Computed values

compound, space group, system, theory, remark, result
Hf6CN2, P-31m, "(11-20) surface, 11.1 Å film", LDA, doubtful: it includes the strain energy of another functional's geometry, specific surface energy 2.78 J/m²
V3Pd6Cu2Ag, Cmmm, -, PBEsol+DMFT, -, largest screened d-shell local moment in the paramagnetic phase 0.823 Bohr magnetons; maximum equal-time d-shell moment 2.129 Bohr magnetons; mass enhancement m*/m 1.525
GaBNP, Pmc21, "point defect Ge_B, 1 out of 8", PBEsol, -, substitution energy E_sub 1.81 eV
RhCo2, P4/nmm, -, SevenNet-l3i5 (machine-learned potential), without LO-TO splitting, highest optical phonon frequency at Γ 278 cm^-1
Ca2Ir2Al3, C2/m, "point defect v_Ca⁰, 28-atom supercell, referenced to the pure elements", r2SCAN+SOC, -, defect formation energy 2.92 eV
HfTaS2Te2, P3m1, "Br substituting for Te (next to 3 Ta), 12.5% Br", r2SCAN, -, "near-Fermi-level density of states (DOS, window half-width ≈ 0.4 eV) 0.391 states/eV per atom"
RhPoAt, C2/m, "nanosheet, 1 monolayer", HSE06+D3(BJ), -, theoretical smallest direct gap 1.618 eV
AlSF, P3m1, -, r2SCAN+D3(BJ), -, hole effective mass (harmonic mean over directions) 1.944 m₀
Hf2Ti5N7, R-3m, -, LDA, doubtful: it includes the strain energy of another functional's geometry, formation energy from the elements -2.39 eV per atom
TaRu, -, "thin film exposing the (010) face, film thickness ~10 Å", PBEsol, -, theoretical band gap 0.00 eV
InGaAsSb, Cm, "(010)-oriented surface, film thickness 10.8 Å", LDA, doubtful: it includes the strain energy of another functional's geometry, specific surface energy 0.57 J/m²
AgCuS (silver copper sulfide), Cmcm, "point defect P_S, 1 out of 8", r2SCAN+D3(BJ)+SOC, doubtful: it includes the strain energy of another functional's geometry, substitution energy E_sub 0.78 eV